{"formula": "Be8HfTa3", "sg": "No. 69", "xc": "PET-OMat-S (machine-learned potential)", "B_0 [GPa]": 154}
{"formula": "C4HAs5", "sg": "No. 14", "xc": "rVV10", "B_0 [GPa]": 31}